Compound; Case; Method; Remark; VBM relative to the vacuum level above (at 0.41 of the way from Γ to K) [eV]; Layer 1 character of the valence-band maximum (bottom layer = 1) [%]; Layer 2 character of the valence-band maximum (bottom layer = 1) [%]; Conduction band edge at M with respect to the vacuum level above the slab [eV]; Layer 1 character of the conduction-band minimum (bottom layer = 1) [%]; Layer 2 character of the conduction-band minimum (bottom layer = 1) [%]
PtSSe-on-HfS₂ bilayer, AbC AbC stacked, with the PtSSe layer ordered Se-Pt-S upward; sites labeled bottom to top, uppercase for anions and lowercase for cations, strained to the same lattice parameter; HSE06 on r²SCAN+rVV10 geometries; not checked against measurements; -6.973; 3; 97; -5.776; 100; 0.00